formula; symmetry; functional; volume per atom [Å3/atom]
Be₂SiS₂Br₄; Ibam; r²SCAN; 28.0
CdBeSe₂; I4̄2d; HSE06; 22.1
HfTi₂C₂As; P6₃/mmc; r²SCAN; 13.0
SrLaCuTiO₆; P2/c; r²SCAN; 11.8